RhF6 on Zn-precovered Rh(111) (15.9 Zn/nm²), 1.01 nm² of surface per periodic cell by rev-vdW-DF2 (remark: it may split as it lands) → shortest bond from adsorbate Rh to surface Zn 2.57 Å, shortest bond from adsorbate F to surface Zn 2.10 Å, longest Rh-F bond length within the adsorbate 2.20 Å